First-principles data

Cl$_2$Cs$_2$I$_4$Ta in C2/m, monoclinic by r2SCAN+rVV10 → total magnetic moment per atom 0.00 μB per atom
PdSb2O6 in P321 by r2SCAN meta-GGA → total magnetic moment per atom 0.00 μB per atom